Simulation summary

r2SCAN meta-GGA predicts that the (101) face of titanium chromium germanide TiCrGe (Pnma) has a surface energy of 1.90 J/m².
r2SCAN meta-GGA predicts that YAg3PdO4 (P4/nmm) has a volume of 15.8 Å³ per atom.
the RPA on the volume (on r2SCAN's orbitals) predicts that the barium hydride Ba3H4 (P63/mcm) has a volume by the RPA of 22.66 Å³ per atom.
r2SCAN meta-GGA predicts that Nb2O3 (C2/c) has a calculated band gap of 0.00 eV.